First-principles data

Crystal  Space group  Case  Method  Remark  Result
Lu2Ti1.8Sn0.2O7  Fd-3m  random solid solution  r²SCAN  The cell didn't keep the structure that is given, since the atoms of one kind of site moved 0.20 Å together, so its values are those of a distorted form  E_f -3.52 eV atom⁻¹
Fr2BeH4  Pnma  neutral Fr vacancy, site 4c at 0.01 0.25 0.18, Fr-rich  r²SCAN  -  unrelaxed formation energy E_f 4.31 eV; total magnetic moment change ΔM 1 μ_B
N2Sc3  P-3m1  (10-10) face, outermost layer half a plane of Sc, subsurface ScN  r²SCAN  -  specific surface energy 2.17 J/m²
CaLa2B10O19 (lanthanum calcium borate)  C2  (1 0 0) face, outermost layer B, subsurface O  r²SCAN  -  filled surface-state position with respect to the VB maximum 0.50 eV; direction-averaged surface stress (tensile positive) 1.0 N/m
CH5MnO4P  Pnma  -  r2SCAN+rVV10  -  single-layer thickness (outermost atoms, center to center) 7.85 Å; monolayer strain on release from the crystal 0.0 %; centre-to-centre layer separation in the crystal 8.49 Å; closest atomic contact between neighboring layers 2.46 Å
FexTi1−xPt3 (x = 0.25)  Pm-3m  random solid solution  r²SCAN  -  E_f -0.78 eV atom⁻¹
CoMn3  Immm  (0 1 1) face, outermost layer half a plane of Mn, subsurface Mn and Co  r²SCAN  -  shift of the outer Mn atoms toward the vacuum, relative to the slab midplane -0.06 Å
TlAgS  Pnma  (101) surface, ending in Ag over Tl2S, from the bulk band edges  HSE06  -  electron affinity χ 3.45 eV
As4Ba2Sr3  P2_1/c  C atom occupying an As lattice site (C_As), on the 4e position, fractional coordinates 0.0, 0.11, 0.61  r2SCAN+rVV10 with HSE06 band edges  -  N_unpaired (q = +1) 2; N_unpaired (q = 0) 1; N_unpaired (q = -1) 0.00
As2Se2S  C2/m  F on Se's site, site 4i at 0.48 0 0.72  HSE06  -  (+/-) level relative to the valence band maximum 0.73 eV; (+/-) level's depth below the conduction band minimum 0.38 eV
monoclinic copper germanium sulphide  Cc  Ge on the S site (Ge_S), 4a site (0.38, 0.08, 0.13), most favorable growth conditions for the defect  r2SCAN with HSE06 band edges  further charges may be stable  formation energy with the Fermi level at midgap 1.14 eV
Hg2Cd2ZnSe5  I-4m2  (001) surface, ending in half a plane of Hg over Se and Hg, from the bulk band edges  r2SCAN+rVV10  -  electron affinity χ 5.09 eV